| crystal | symmetry | method | remark | net moment [μB per atom] |
|---|---|---|---|---|
| tetragonal Rb7V2F11 | I4/mmm | r²SCAN | - | 0.00 |
| P3-NaVS2 | - | r²SCAN | - | 0.00 |
| monoclinic SbF5 | C2/m | r²SCAN+D4 | - | 0.00 |
| rhombohedral Cu3ScS3 | R-3 | r²SCAN+rVV10 | - | 0.00 |
| hexagonal Zr5SnSb3 | P6_3/mcm | r²SCAN | - | 0.00 |
| cubic Ti2TcIn | Fm-3m | r²SCAN | - | 0.00 |
| chalcopyrite InGaP2 | - | r²SCAN+rVV10 | - | 0.00 |
| trigonal Cs2TaVBr6 | P-3m1 | r²SCAN+U+rVV10 | - | 0.00 |
| SrCu6 | P-31m | r²SCAN | - | 0.00 |
| hexagonal Sr2Ca3Pb3 | P6_3/mcm | r²SCAN+rVV10 | - | 0.00 |
| orthorhombic K4Ag(CO3)2F2 | Cmce | r²SCAN | - | 0.04 |
| Be(OH)2 | P212121 | PBE | - | 0.00 |
| orthorhombic LuCoB2 | Pnma | r²SCAN | - | 0.00 |
| monoclinic Rb6V11O28 | Cm | r²SCAN+U | the magnetic order is undecided | 0.11 |
| rhombohedral Cs4IO6(IO3)2 | R-3m | r²SCAN | the magnetic order is undecided | 0.16 |
| InTaS2 | P-6m2 | r²SCAN+rVV10 | - | 0.00 |
| tetragonal Hf2Pd2In | P4/mbm | PBE | - | 0.00 |
| triclinic Sc4Hf3O12 | P-1 | PBE | - | 0.00 |
| tetragonal PdPb5Bi4 | I-4 | r²SCAN | - | 0.00 |
| Na2Pt(OH)6 | P-3 | r²SCAN+rVV10 | - | 0.00 |
| Cs2CdTe2 | Cmc21 | PBE | - | 0.00 |
| tetragonal HgPt4S5 | I-4m2 | r²SCAN | - | 0.00 |
| tetragonal LaNi4B4 | P4_2/n | r²SCAN | - | 0.00 |
| tetragonal Eu2BiO4Cl | P4mm | r²SCAN+rVV10 | the magnetic order is undecided | 1.50 |
| tetragonal Cs2AuSn | I-42m | PBE | - | 0.00 |
| PbPtSe | Pca21 | r²SCAN+rVV10 | - | 0.00 |
| Nb2Fe4Co7 | R-3m | PBE | - | 1.33 |
| MnVO(PO4) | P-1 | r²SCAN+U | - | 0.00 |
| orthorhombic CaAgP | Pnma | r²SCAN | - | 0.00 |
| rhombohedral Ba2LuBiO6 | R-3 | r²SCAN | - | 0.00 |
| cubic Pd4Au3Hg | Im-3m | r²SCAN | - | 0.00 |
| monoclinic Zr2F7 | P2_1/m | PBE | - | 0.00 |